Simulation summary

Calculations on an aluminum substitutional on chromium (Al<sub>Cr</sub>) in CoCrMgS<sub>4</sub> [Imma, orthorhombic] (site fraction 1/4) with HSE06 yield a calculated max. energy gap near E<sub>F</sub> of 1.839 eV, a calculated electronic gap between occupied and empty levels of 1.839 eV, a net spin magnetic moment per cell of 9 μB and a largest on-site spin moment of 3.027 μB.

With r²SCAN, we obtain for the CdO<sub>2</sub>Rb<sub>2</sub>(001) surface [Pbcn, orthorhombic] (9.4 Å thick) an average nearest-neighbor distance of 2.367 angstrom, a film thickness (nucleus to nucleus) of 8.825 angstrom and a minimum interatomic distance of 2.029 angstrom.

Calculations on the CoCu<sub>4</sub>Ni(11-20) surface [R-3m, rhombohedral] (3.8 Å thick) with PBEsol yield an average nearest-neighbor distance of 2.349 angstrom, a film thickness (nucleus to nucleus) of 2.314 angstrom and a minimum interatomic distance of 2.346 angstrom.

Calculations on the (100) surface of MgIrZn2 [I4/mmm] (3.8 Å film) with PBEsol (remark: doubtful) yield a D(E) averaged from about 0.2 eV below to about 0.2 eV above E<sub>F</sub> of 0.532 states/eV per atom.

With r²SCAN, we obtain for the (101) surface of TiRu5Si4 [P4/mmm] (11.5 Å film) a work function φ of 4.31 eV.

Calculations on the FGaMoO<sub>4</sub>(100) surface [P4/nmm, tetragonal] (10.2 Å thick) with PBEsol yield an EA of 4.87 eV.

Calculations on the Ag<sub>2</sub>Pt<sub>7</sub>(0001) surface [P-31m, trigonal] (13.8 Å thick) with SCAN+rVV10 yield a work function φ of 5.89 eV.

Calculations on neutral krypton in an interstitial position (Kr<sub>i</sub>) in Cl<sub>6</sub>Fr<sub>2</sub>InLi [Fm-3m, cubic] (40 atoms/cell) with DD-r2SCANH yield a calculated max. energy gap near E<sub>F</sub> of 5.586 eV and a calculated electronic gap between occupied and empty levels of 5.586 eV.

With r²SCAN, we obtain for the Nb<sub>7</sub>Ta<sub>2</sub>(010) surface [C2/m, monoclinic] (9.3 Å thick) a surface formation energy of 2.29 J m-2.

With r²SCAN, we obtain for In<sub>3</sub>Mg<sub>3</sub>PdRh<sub>2</sub> [P-62m, hexagonal] a cell length a of 7.607 angstrom and a unit cell dimension c of 3.173 angstrom.

Calculations on the CaNi<sub>4</sub>Sb<sub>2</sub>(100) surface [P4<sub>2</sub>/mnm, tetragonal] (11.3 Å thick) with optB88-vdW (remark: doubtful: it includes the strain energy of another functional's geometry) yield a surface formation energy of 1.19 J m-2.

With r²SCAN, we obtain for Cl<sub>3</sub>Fr<sub>2</sub>K [P-3m1, trigonal] a compression modulus of 15 GPa.